step Hf(CH<sub>3</sub>O)* + H* ⟶ CH<sub>3</sub>OH* + Hf* on the mixed Hf/N-terminated HfN(100) slab by rev-vdW-DF2 (remark: the saddle is only one stage's, and another may be higher; DFT didn't follow the whole path) => transition-state Hf–O bond length for the bond being broken 2.30 Å, O-H bond length in the transition state (forming bond) 1.21 Å, TS imaginary mode frequency with a frozen slab (absolute value) 1315 cm^-1, net Bader charge of the adsorbate at the transition state 0.01 e, zero-point energy correction to the forward activation energy -0.04 eV